Computed values

NaBiS2 (sodium bismuth disulfide) (R-3m), (11-20) face, film thickness 6.0 Å
functional: PBEsol
specific surface energy: 0.70 J m⁻²

Pd2InAs(100) (Pmn2_1), film thickness 7.1 Å
functional: PET-MAD-S 1.6 (machine-learned potential)
specific surface energy: 1.08 J m⁻²

Mn2SiGe (P21), (100) surface, 9.2 Å film
functional: PBE
specific surface energy: 1.48 J m⁻²

NaCu4Sb2(11-20) (R-3m), film thickness 6.4 Å
functional: PBE
specific surface energy: 0.60 J m⁻²

SnGe2SeTe2 (P3m1), (11-20) surface, 6.3 Å film
functional: MACE-MPA-0 (machine-learned potential)
specific surface energy: 0.32 J m⁻²

ScCoSi(010) (Pnma), film thickness 8.0 Å
functional: PBE
specific surface energy: 2.07 J m⁻²

Pb3SSeTe(11-20) (P3m1), film thickness 8.9 Å
functional: PET-OMAD-S (machine-learned potential)
specific surface energy: 0.32 J m⁻²

Zr2CS MAX phase (P63/mmc), (11-20) surface, 6.8 Å film
functional: PBE
specific surface energy: 2.19 J m⁻²

B2 IrAl(110) (Pm-3m), film thickness 4.2 Å
functional: SevenNet-0 (machine-learned potential)
specific surface energy: 1.72 J m⁻²

Mn3Sn(0001) (P6_3/mmc), film thickness 4.3 Å
functional: PBE
remark: doubtful
specific surface energy: 1.47 J m⁻²

TaWMo(110) (Fmm2), film thickness 3.9 Å
functional: PET-OMat-S (machine-learned potential)
specific surface energy: 2.95 J m⁻²

Cs2TlFeF6(110) (Fm-3m), film thickness 9.9 Å
functional: PBE
specific surface energy: 0.22 J m⁻²